Ba2H3NO6 (space group P-62m), +1.2% isotropic strain within the (0001) plane by PBEsol (remark: without LO-TO splitting) -> highest zone-center phonon 3657 cm⁻¹
LiNbO2 (space group P63/mmc), +1% biaxial strain in the (0001) plane, other dimensions held by WC (remark: without LO-TO splitting) -> highest zone-center phonon 686 cm⁻¹
NiSi8Ti7 (space group Pm) by PET-OMat-S (machine-learned potential) (remark: without LO-TO splitting) -> highest zone-center phonon 448 cm⁻¹
RuNi (space group P4/mmm), +4.5% shear strain between [001] and [100] by PBEsol (remark: without LO-TO splitting) -> highest zone-center phonon 259 cm⁻¹